We ran AM05 on orthorhombic Ni5AgSn2 (Amm2, #38) and found that its theoretical band gap is 0.00 eV.
We ran HSE06 on Hf3TiC2N2 (Pmm2) (on the lattice of Hf3ZrC2N2) and found that its theoretical band gap is 0.00 eV.